With DFT-LDA, we obtain for the (100) surface plane of SrAg2Bi2 (P4/nmm) (film 4.7 angstroms in thickness) a work function of 3.57 eV.
Calculations on the (100) surface plane of Ag4Al5 (I4/mmm) (film 8.6 angstroms in thickness) with GGA-PBEsol yield a calculated band gap of 0.00 eV.
Calculations on CsClF2 (C2/m) with LC-ωPBE yield a calculated widest gap near the Fermi level of 11.72 eV and a calculated gap between filled and empty levels of 11.72 eV.
With GGA-PBEsol, we obtain for PdBiTe (P213) a volume of 24.5 Å³ per atom.
With HSE06 hybrid DFT, we obtain for a (110)-oriented film of Y2RuCo (around 7 angstroms thick, outermost cobalt swapped out for platinum) a density of states within about 0.2 eV of the Fermi level of 0.443 states/eV per atom and a largest spin moment on one atom of 1.750 μB.
Calculations on a neutral In-site vacancy (VIn) (next to 1 P and 3 Sb) in In2PSb (Ima2) (32-site supercell, all Δμ = 0 relative to the elemental phases) with PET-MAD-S 1.6 (machine-learned potential) yield a formation energy of 2.36 eV.
Calculations on the (100) surface plane of KInTe2 (I4/mcm) (film 4.3 angstroms in thickness) with HISS+SOC yield a calculated smallest direct gap of 3.013 eV.
Calculations on a substitutional Zn impurity at the Ge site (ZnGe) (site 3 of 3) in triclinic CaGe2O5 (1 out of 8) with SevenNet-l3i5 (machine-learned potential) (remark: doubtful) yield a substitution energy of 4.22 eV.
Calculations on CaCoSb2 (P4/nmm) with GGA-PBEsol yield a bulk modulus of 57 GPa.
Calculations on the (11-20) surface plane of FeCoNi2 (P-3m1) (film 3.7 angstroms in thickness) with optB88-vdW (remark: doubtful: it includes the strain energy of another functional's geometry) yield a surface energy of 2.74 J/m².
With r2SCAN meta-GGA, we obtain for a substitutional O impurity at the F site (OF) in CsScHgF6 (P312) (5.56% O doping) a net spin moment of the cell of 1 μB and a largest spin moment on one atom of 0.874 μB.
Calculations on a neutral H interstitial in Mg14YSc (P4/mmm) (64-atom cell) with GGA-PBEsol yield a density of states within about 0.4 eV of the Fermi level of 0.510 states/eV per atom.
With BLYP, we obtain for the (11-20) surface of BaTa2O6 (P-31m) (5.3 Å film) an ionization energy of 5.82 eV.
Calculations on a neutral N vacancy (site 1 of 5) in Hf8CN7 (P2/m) (32-atom cell, from the pure elements) with r2SCAN-L (remark: doubtful: it includes the strain energy of another functional's geometry) yield a formation energy of 3.49 eV.
Calculations on a substitutional Sn impurity at the Sb site (SnSb) in YbCuSb (Cmc2_1) (1 out of 8) with r2SCAN meta-GGA (remark: doubtful: it includes the strain energy of another functional's geometry) yield a substitution energy of 0.73 eV.
With r2SCAN meta-GGA, we obtain for the (101) surface of Ta4RhCo (P4/mcc) (7.8 Å film) a calculated band gap of 0.00 eV.
With HSE06 hybrid DFT, we obtain for the (100) surface plane of Y5SiSe5 (C2/m) (film 6.1 angstroms in thickness) (remark: doubtful: it includes the strain energy of another functional's geometry) a surface energy of 1.28 J/m².
With r2SCAN meta-GGA, we obtain for a substitutional Bi impurity at the Pb site (BiPb) in cesium lead bromide (R-3c) (1 out of 6) (remark: doubtful) a net spin moment of the cell of 0.333 μB and a largest spin moment on one atom of 0.111 μB.
With PET-OMat-S (machine-learned potential), we obtain for SrMnF6 (R-3m) an elastic constant C44 of 22.60 GPa, a Poisson's ratio (Hill average) of 0.372, a longitudinal speed of sound in a polycrystal of 4.279 km/s, a transverse speed of sound in a polycrystal of 1.934 km/s and an elastic Debye temperature of 275.3 K.
With r2SCAN meta-GGA, we obtain for neutral Mg on the Ge site (MgGe) in YbMgGe (Pnma) (24-site supercell, all Δμ = 0 relative to the elemental phases) (remark: doubtful) a formation energy of 2.81 eV.
With HSE06 hybrid DFT, we obtain for neutral interstitial B (B_{i}) in RuCoNiAl (I-4m2) (supercell of 32 atoms) a density of states within about 0.4 eV of the Fermi level of 0.290 states/eV per atom, a spin polarisation near the Fermi level of -14.31 %, a net spin moment of the cell of 30.37 μB and a largest spin moment on one atom of 2.240 μB.
Calculations on Pd substituting for Pt in Ca2PtNiN (P4/mmm) (1 in 6) with r2SCAN meta-GGA yield a lattice constant a of 4.971 Å, a lattice constant c of 3.506 Å, a mean distance from the doped site to its 8 nearest neighbours of 3.063 Å and a change in volume per atom of 0.198 %.
Calculations on the (11-20) surface plane of Ni2AgCuAl6 (P3m1) (film 6.2 angstroms in thickness) with r2SCAN meta-GGA (remark: doubtful) yield a density of states within about 0.2 eV of the Fermi level of 0.354 states/eV per atom.
Calculations on Ta substituting for Zr (site 2 of 2) in CaZrGeO5 (P-1) (1 in 4) with HSE06 hybrid DFT yield a calculated widest gap near the Fermi level of 5.208 eV and a calculated gap between filled and empty levels of 0.000 eV.